First-principles data

calcium zirconium oxide CaZrO$_{3}$ [R3c, rhombohedral], (11$\bar{2}$0) face, 11.3 Å thick / rigid-ion Morse (force field) / surface energy γ: 1.9 J m⁻²
Zn$_{3}$Se$_{2}$Te(010) [Cc, monoclinic], 18.4 Å thick / DFT (PBEsol) / surface energy γ: 0.4 J m⁻²
WMoGeSi3 [Cmcm], (010) surface, 7.9 Å film / DFT (PBEsol) / surface energy γ: 2.3 J m⁻²
barium magnesium fluoride Ba$_{2}$MgF$_{6}$ [P$\bar{3}$m1, trigonal], (10$\bar{1}$0) face, 9.9 Å thick / r²SCAN+SOC (remark: doubtful: it includes the strain energy of another functional's geometry) / surface energy γ: 0.7 J m⁻²
FeCo3Ni3 [P63/m], (0001) surface, 10.0 Å film / EAM (force field) / surface energy γ: 1.8 J m⁻²
NbW$_{4}$Mo$_{2}$ intermetallic [Fmm2, orthorhombic], (100) face, 7.9 Å thick / rev-vdW-DF2 (remark: doubtful: it includes the strain energy of another functional's geometry) / surface energy γ: 3.9 J m⁻²
Au4In2Sb [R-3m], (10-11) surface, 9.3 Å film / DFT (r2SCAN) (remark: doubtful: the cells may differ in a second way, such as a distortion that only some of them made, so their differences needn't come from the stated change) / surface energy γ: 0.5 J m⁻²
WFe$_{2}$Al intermetallic [P4/mmm, tetragonal], (110) face, 16.1 Å thick / BLYP (remark: doubtful: it includes the strain energy of another functional's geometry) / surface energy γ: 1.7 J m⁻²
CsAuSe$_{2}$S(001) [C2/c, monoclinic], 3.5 Å thick / DFT (r2SCAN) / surface energy γ: 0.1 J m⁻²
KGdS2 [R-3m], (11-20) surface, 6.1 Å film / MACE-MPA-0 (machine-learned potential) / surface energy γ: 0.8 J m⁻²
Ir$_{5}$Rh$_{4}$ intermetallic [Immm, orthorhombic], (001) face, 17.1 Å thick / DFT (r2SCAN) / surface energy γ: 3.0 J m⁻²
NbRhCoGa [F-43m], (110) surface, 10.7 Å film / hybrid DFT (HSE06) (remark: doubtful: it includes the strain energy of another functional's geometry) / surface energy γ: 2.4 J m⁻²
NbWMo$_{2}$ intermetallic [Immm, orthorhombic], (100) face, 11.1 Å thick / r²SCAN+SOC / surface energy γ: 3.7 J m⁻²
scandium cobalt silicide Sc$_{2}$Co$_{2}$Si [Immm, orthorhombic], (100) face, 5.6 Å thick / HISS (remark: doubtful: it includes the strain energy of another functional's geometry) / surface energy γ: 1.9 J m⁻²
Fr3As [P63/mmc], (0001) surface, 5.7 Å film / PET-MAD-S 1.6 (machine-learned potential) / surface energy γ: 0.2 J m⁻²
scandium zinc telluride Sc$_{6}$ZnTe$_{2}$ [P$\bar{6}$2m, hexagonal], (10$\bar{1}$0) face, 13.3 Å thick / DFT (r2SCAN) / surface energy γ: 0.9 J m⁻²
sodium bismuth niobium oxide NaBi$_{2}$NbO$_{6}$ [P2$_{1}$/c, monoclinic], (010) face, 6.0 Å thick / hybrid DFT (HSE06) / surface energy γ: 0.4 J m⁻²
YNi4Sn6 [I-42m], (001) surface, 4.6 Å film / DFT (LDA) (remark: doubtful: it includes the strain energy of another functional's geometry) / surface energy γ: 1.2 J m⁻²
Ba5Ca [P-62m], (10-10) surface, 19.1 Å film / HSE12s (remark: doubtful: it includes the strain energy of another functional's geometry) / surface energy γ: 0.3 J m⁻²
FeCoNi [Pnma], (001) surface, 3.7 Å film / DFT (r2SCAN) / surface energy γ: 2.2 J m⁻²
TlCdAsBr$_{6}$(11$\bar{2}$0) [P312, trigonal], 10.4 Å thick / DFT (LDA) (remark: doubtful: it includes the strain energy of another functional's geometry) / surface energy γ: 0.3 J m⁻²
strontium sulfide Sr$_{4}$S$_{3}$ [R$\bar{3}$m, rhombohedral], (10$\bar{1}$1) face, 3.6 Å thick / MS0 (remark: doubtful: it includes the strain energy of another functional's geometry) / surface energy γ: 0.6 J m⁻²
GaAl$_{2}$As$_{2}$Sb(010) [Imm2, orthorhombic], 18.5 Å thick / DFT (LDA) (remark: doubtful: it includes the strain energy of another functional's geometry) / surface energy γ: 0.9 J m⁻²
ordered Cd$_{0.6}$Hg$_{0.4}$Se$_{0.4}$Te$_{0.6}$(010) [Cm, monoclinic], 9.0 Å thick / DFT (PBEsol) / surface energy γ: 0.2 J m⁻²
B$_{2}$PSb(11$\bar{2}$0) [R3m, rhombohedral], 3.5 Å thick / DFT (r2SCAN) / surface energy γ: 0.8 J m⁻²
tantalum vanadium nitride Ta$_{3}$VN$_{4}$ [P$\bar{6}$m2, hexagonal], (11$\bar{2}$0) face, 7.2 Å thick / DFT (r2SCAN) (remark: doubtful) / surface energy γ: 3.1 J m⁻²
U$_{2}$Rh$_{2}$In intermetallic [P4/mbm, tetragonal], (100) face, 7.5 Å thick / BEEF-vdW (remark: doubtful: it includes the strain energy of another functional's geometry) / surface energy γ: 1.5 J m⁻²
copper niobium oxide CuNb$_{2}$O$_{6}$ [P$\bar{1}$, triclinic], (100) face, 3.6 Å thick / DFT (r2SCAN) (remark: not the ground state) / surface energy γ: 0.7 J m⁻²
CaZnOS(11$\bar{2}$0) [P6$_{3}$mc, hexagonal], 3.7 Å thick / HSEsol (remark: doubtful: it includes the strain energy of another functional's geometry) / surface energy γ: 0.7 J m⁻²
NiCu$_{2}$ intermetallic [P$\bar{3}$m1, trigonal], (0001) face, 12.2 Å thick / DFT (PBEsol) / surface energy γ: 1.8 J m⁻²
palladium gold tin antimonide PdAuSn$_{6}$Sb$_{2}$ [C2, monoclinic], (100) face, 17.4 Å thick / r²SCAN+SOC (remark: doubtful: it includes the strain energy of another functional's geometry) / surface energy γ: 0.3 J m⁻²
GaAl2P2Sb [I-4m2], (100) surface, 6.0 Å film / r²SCAN+SOC / surface energy γ: 0.8 J m⁻²